First-principles data

[r2SCAN+rVV10] Si2N2O (amorphous surface, NH2: 1.7 nm⁻², OH: 3.4 nm⁻², NH: 3.4 nm⁻²), band of the Si-N stretch of NH2 bonded to Si (mixed with the motion of the slab's own bonds; antisymmetric Si-N stretch of NH bonded to two Si; 3 modes per cell), 1.2 nm² cell (remark: such values missed their lab check in r2SCAN+rVV10; one small patch, and a learned potential made the glass): harmonic wavenumber (intensity-weighted mean) = 881 cm-1
[PBEsol on HSE06 geometries] sapphire (Al2O3), O monovacancy, charge -1, spin 1/2, about C1 symmetry, nucleus: O with 4 Al at 1.81 to 2.02 Å, 4.29 Å from the atom with the most spin (remark: this charge is never the stable one): isotropic ¹⁷O hyperfine coupling a = -81.3 MHz, axial ¹⁷O hyperfine coupling b (A∥ = a + 2b) = -6.42 MHz, quadrupole coupling eQVzz/h of ¹⁷O = 2.29 MHz, net spin on the atom (in its Voronoi cell) = 0.058 electrons